According to r²SCAN+rVV10, a single Co adatom on Pt(111) covered by one pseudomorphic Cu layer (remark: not checked against measurements; it's partly embedded in the top layer; the added element's arrangement is assumed) has a hopping barrier along the easiest diffusion direction of 0.079 eV and an E_exch, barrier for swapping with a top-layer atom of 0.133 eV.